Calculated properties

We ran PBE0-D3(BJ)/SMD//B3LYP-D4 on the Si–N bond-breaking step in the wet etching of SiCN (modeled by the Si(CH3)2(NH2)-NHSiH3 cluster) by aqueous HO2⁻ with retention of the etchant's O–O bond (3 additional explicit H₂O, etchant at 1 mol L⁻¹, associative reaction path) (remark: this method missed its lab check; ωB97M-V's Si-N barriers are far below those from measured etch rates) and found that its activation free energy at 25 °C (largest rise from the reactants or any earlier minimum) is 76.0 kJ/mol and its base-10 logarithm of the per-bond Eyring rate in s⁻¹ at 25 °C and an etchant concentration of 1 mol L⁻¹ is -0.5.
When the aqueous-phase hydrolysis of the Ge-Si linkage by H3O⁺ in the GeH3-SiH3 cluster representing SiGe (direct reaction in 1 M etchant without forming an adduct, 3 extra explicit solvent waters) is calculated with r²SCAN-D4/SMD//B3LYP-D4 (remark: this method missed its lab check; ωB97M-V's barriers for Ge and SiGe are far above those from measured etch rates), the activation free energy at 25 °C (largest rise from the reactants or any earlier minimum) is 187.7 kJ/mol and the base-10 logarithm of the per-bond Eyring rate in s⁻¹ at 25 °C and an etchant concentration of 1 mol L⁻¹ is -20.1.
We ran LC-ωPBE-D3(BJ)/SMD//B3LYP-D4 on the aqueous cleavage of the W-O bond of WO2(OH)-OWO2OH (a cluster model of WO3) by water (6 further explicit waters, in pure water, hydrolysis) (remark: this method missed its lab check; the metal has fewer neighbors than in many solids, so may react far more easily than its film; the metal may hold too few waters; ωB97M-V's barriers on metals are below measured ones; forms with a further bridge, which can be much lower, were left out) and found that its activation free energy at 25 °C (largest rise from the reactants or any earlier minimum) is 51.1 kJ/mol and its common logarithm of the transition-state theory (TST) rate per bond per second in pure water at 25 °C is 3.8.
We ran DLPNO-CCSD(T)/CBS//B3LYP-D4 plus ωB97M-V/SMD solvation on Si–H bond cleavage in Si(OH)3-H via acid hydrolysis with H3O⁺ in water (3 additional explicit H₂O, etchant at 1 mol L⁻¹, associative reaction path) (remark: this method missed its lab check; probably too high, as the hydronium must stay beside the bond) and found that its activation free energy at 25 °C (largest rise from the reactants or any earlier minimum) is 127.7 kJ/mol and its base-10 logarithm of the per-bond Eyring rate in s⁻¹ at 25 °C and an etchant concentration of 1 mol L⁻¹ is -9.6.